Computed values

NaCaBi in Pnma | r2SCAN with spin-orbit coupling | E_inv (r2SCAN, negative for inverted bands): 0.67 eV
BiCaCs in P4/nmm, No. 129 | r2SCAN with spin-orbit coupling | E_inv (r2SCAN, negative for inverted bands): 1.27 eV
CdSnTe4Tl2 in I-42m, No. 121 | r2SCAN with spin-orbit coupling | E_inv (r2SCAN, negative for inverted bands): 1.16 eV